First-principles data

hcp ruthenium by DFT (PBEsol) → electronic DOS in a window of about ±0.2 eV centered on the Fermi energy 0.790 states/eV per atom
hcp Co (P63/mmc), (10-10) surface, 12.8 Å film by DFT (PBEsol) → electronic DOS in a window of about ±0.2 eV centered on the Fermi energy 0.881 states/eV per atom, spin polarisation in the vicinity of the Fermi level -62.79 %, maximum local spin moment 1.827 μ_B
Al2Pd2La (P4/nmm, No. 129) by DFT (PBEsol) → electronic DOS in a window of about ±0.2 eV centered on the Fermi energy 0.771 states/eV per atom
CuNiCo (I4mm, No. 107) by DFT (PBE) → electronic DOS in a window of about ±0.2 eV centered on the Fermi energy 0.844 states/eV per atom, average v_F 3.337 10⁵ m/s, spin polarisation in the vicinity of the Fermi level -63.39 %, maximum local spin moment 1.664 μ_B
MoWNb (Fmm2, No. 42) by DFT (PBEsol) → electronic DOS in a window of about ±0.2 eV centered on the Fermi energy 0.504 states/eV per atom, average v_F 7.574 10⁵ m/s
4Hc-TaSe2 (P63mc), sheet, 4 layers by PBE+D3(BJ) → electronic DOS in a window of about ±0.2 eV centered on the Fermi energy 0.772 states/eV per atom
W2TaN3 (P-62c, No. 190), (10-10) slab, 13.0-Å-thick slab by DFT (PBEsol) → electronic DOS in a window of about ±0.2 eV centered on the Fermi energy 0.515 states/eV per atom
CsCl-type SiRu, (110) slab, 10.3-Å-thick slab by RPBE → electronic DOS in a window of about ±0.2 eV centered on the Fermi energy 0.352 states/eV per atom
Ni2HfSi2 (I4/mmm, No. 139) by DFT (PBE) → electronic DOS in a window of about ±0.2 eV centered on the Fermi energy 0.524 states/eV per atom
Al2CoCu (P4/mmm), (110) surface, 4.0 Å film by r2SCAN meta-GGA → electronic DOS in a window of about ±0.2 eV centered on the Fermi energy 0.770 states/eV per atom
HfZrCN (R3m), (11-20) surface, 8.1 Å film by DFT (PBEsol) → electronic DOS in a window of about ±0.2 eV centered on the Fermi energy 0.261 states/eV per atom
ordered Ta0.5Nb0.5Ru (P4/mmm, No. 123), (110) slab, 4.3-Å-thick slab by DFT (PBE) → electronic DOS in a window of about ±0.2 eV centered on the Fermi energy 0.971 states/eV per atom